DFT results

DFT-PBEsol predicts that diffusion of the Al self-interstitial along the Σ5 (310)[001] symmetric tilt grain boundary in θ-CuAl2 (remark: not checked against measurements; the defect's lowest form includes an antisite, and might come apart) has a segregation energy relative to the same defect in bulk CuAl2 (negative = favourable) of -0.98 eV.